Compound  System  Method  Remark  Atoms-in-molecules (AIM) charge on F in the ground state [e]  q_Bader(F) with the core hole (hole charge included) [e]  Number of electrons gained by the adsorbate on core-hole formation from Bader analysis, which overestimates the charge transfer
hydroxylated monoclinic HfO2(-111), with 2.3 terminal OH and 2.3 bridging OH per nm²  F atom (bonded to Si, and to Hf of the surface) of intact adsorbed SiMe3F, coverage 0.76 per nm²  r2SCAN on r2SCAN+rVV10 geometries  at best metastable, as a reacted form is lower  -0.86  -0.07  0.10